According to r2SCAN, Cu1 Ir2 Rh2 (space group P-3m1) has a Rh 4d orbital occupancy per atom of 8.2, a Rh 4d-band center vs. EF (occupied states) of -2.96 eV, an Ir 5d orbital occupancy per atom of 7.8, an Ir 5d-band center vs. EF (occupied states) of -4.10 eV, a Cu 3d orbital occupancy per atom of 9.7 and a Cu 3d-band center vs. EF (occupied states) of -2.67 eV.

At the r2SCAN level, La2NiPtSi4 (space group Amm2) shows a theoretical energy gap of 0.00 eV.

At the HSE06 level, Br2 C1 N2 Pb2 (space group C2/m) shows a theoretical Eg^dir of 3.16 eV, a theoretical band gap with SOC of 2.78 eV and a theoretical direct gap Eg,dir with spin-orbit coupling included of 2.84 eV.

According to r2SCAN, Bi1 K3 O9 Os2 (space group P-3m1) has a dNN(Os–O) of 1.87 Å, a dNN(Bi–O) of 2.29 Å and a dNN(K–O) of 2.80 Å.

At the r2SCAN+U+rVV10 level, C4H8CrO5 (space group C2/c) shows an electron effective mass m* of 6.00 mₑ.

According to r2SCAN, Hf(Se2O5)(SeO4) (space group Cc) has an elastic stiffness C11 of 96.9 GPa, an elastic stiffness C12 of 39.0 GPa, an elastic stiffness C13 of 51.2 GPa, an elastic stiffness C22 of 65.8 GPa, an elastic stiffness C23 of 28.3 GPa and an elastic stiffness C33 of 64.6 GPa.

At the r2SCAN+U level, Fe1 Ni1 O6 Si2 (space group C2/c) shows an elastic stiffness C11 of 224 GPa, an elastic stiffness C12 of 77.6 GPa, an elastic stiffness C13 of 65.6 GPa, an elastic stiffness C22 of 184 GPa, an elastic stiffness C23 of 96.2 GPa and an elastic stiffness C33 of 297 GPa.

According to r2SCAN, Gd1 O6 Pa2 (space group Immm) has a Pa 5f orbital occupancy per atom of 1.6, a Pa 5f-band center vs. EF (occupied states) of -3.90 eV, an O 2p orbital occupancy per atom of 4.7 and an O 2p-band center vs. EF (occupied states) of -5.59 eV.

At the r2SCAN level, Ga3 Rh1 Ti12 (space group P4/mmm) shows an average partial charge on titanium by Bader partitioning of 0.63 e, an average partial charge on rhodium by Bader partitioning of -2.44 e and an average partial charge on gallium by Bader partitioning of -1.72 e.

According to r2SCAN, B2 Nb3 S1 (space group P63/mmc) has a DOS(EF) of 0.35 per eV per atom.

At the r2SCAN level, Rh1 Sn2 (space group I4/mcm) shows a Rh-4d N(EF) per eV per Rh atom of 0.50, a Sn-5s N(EF) per eV per Sn atom of 0.065 and a Sn-5p N(EF) per eV per Sn atom of 0.24.

According to r2SCAN, Ga1 Pd6 Sn1 Sr2 (space group C2/m) has an interband imaginary permittivity ε″ at 0.5 eV of 52, an interband imaginary permittivity ε″ at 0.75 eV of 35, an interband imaginary permittivity ε″ at 1 eV of 22, an interband imaginary permittivity ε″ at 1.25 eV of 16, an interband imaginary permittivity ε″ at 1.5 eV of 16 and an interband imaginary permittivity ε″ at 2 eV of 17.